Calculated properties

DFT-r2SCAN gives Ba$_3$Mn$_4$As$_2$P$_4$ [Pmm2, #25] a net moment of 0.00 μB/atom. DFT-r2SCAN predicts that SnMo$_4$S$_8$ [F$\bar{4}$3m, #216] has a net moment of 0.00 μB/atom. DFT-r2SCAN predicts that CrF$_4$ [P4$_1$2$_1$2, #92] has a net moment of 0.40 μB/atom. DFT-r2SCAN predicts that Ni$_3$Pt [P6$_3$/mmc, #194] has a net moment of 0.70 μB/atom. In the lab, Ni0.75Pt0.25 (alloy) shows a saturation moment per atom of 0.44 μB. r2SCAN+U predicts that SrCrTeO6 [Cc] has a net moment of 0.00 μB/atom. r2SCAN+rVV10 gives Ir2NbSb [Fm-3m] a net moment of 0.00 μB/atom. HSEsol gives BaZnOTe [R3m, #160] a net moment of 0.00 μB/atom. r2SCAN+rVV10 gives NiCr$_2$S$_4$ [I4$_1$/amd, #141] a net moment of 0.57 μB/atom. DFT-r2SCAN predicts that alpha-Li2IrO3 [C2/m] has a net moment of 0.00 μB/atom. DFT-r2SCAN gives LiScZn$_2$Ge$_2$ [P$\bar{3}$m1, #164] a net moment of 0.00 μB/atom. DFT-r2SCAN gives La$_2$Al$_3$Br$_{15}$ [R32, #155] a net moment of 0.00 μB/atom. DFT-PBE predicts that TmPt3B [I4mm] (remark: 4f moments left out) has a net moment of 0.00 μB/atom. r2SCAN+rVV10 predicts that TlPrHgTe$_3$ [Cmcm, #63] (remark: 4f moments left out) has a net moment of 0.00 μB/atom. DFT-r2SCAN gives LiB [P$\bar{4}$2m, #111] a net moment of 0.00 μB/atom. DFT-PBE predicts that wurtzite-stannite Cu$_2$CdGeS$_4$ [Pmn2$_1$, #31] has a net moment of 0.00 μB/atom. DFT-r2SCAN predicts that MoTc$_2$Al$_2$Ge$_4$ [I4mm, #107] has a net moment of 0.00 μB/atom. DFT-r2SCAN gives WReOs2B2 [P3m1] a net moment of 0.00 μB/atom. r2SCAN+rVV10 gives P5N5Br10 [P1] a net moment of 0.00 μB/atom. r2SCAN+rVV10 gives Ni$_2$Ta$_9$S$_6$ [P$\bar{6}$2m, #189] a net moment of 0.00 μB/atom. r2SCAN+rVV10 predicts that TlY$_2$O$_3$Cl$_3$ [P$\bar{3}$m1, #164] has a net moment of 0.00 μB/atom. r2SCAN+rVV10 gives Na$_2$MnGeO$_4$ [Pc, #7] a net moment of 0.00 μB/atom. r2SCAN+U gives NaFe2OF5 [Pmc21] a net moment of 0.00 μB/atom. DFT-PBE gives A15 V$_3$As [Pm$\bar{3}$n, #223] a net moment of 0.00 μB/atom. HSEsol predicts that 2H-CdI$_2$ has a net moment of 0.00 μB/atom. DFT-r2SCAN predicts that antiperovskite Lu$_3$InN [Pm$\bar{3}$m, #221] has a net moment of 0.00 μB/atom. r2SCAN+U predicts that CrWCl$_6$ [P$\bar{3}$1m, #162] has a net moment of 0.00 μB/atom. DFT-r2SCAN gives NaCuZnTe$_2$ [R3m, #160] a net moment of 0.00 μB/atom. r2SCAN+rVV10 predicts that CuFeO(AsO4) [C2/c] has a net moment of 0.00 μB/atom. DFT-r2SCAN gives Au$_2$BiI [P3m1, #156] a net moment of 0.00 μB/atom. r2SCAN+rVV10 gives RbZn$_4$As$_3$ [P$\bar{6}$m2, #187] a net moment of 0.00 μB/atom. DFT-r2SCAN predicts that Ti$_2$VAu [Fm$\bar{3}$m, #225] has a net moment of 0.33 μB/atom. r2SCAN+rVV10 gives FeOF [P31m, #157] a net moment of 0.56 μB/atom.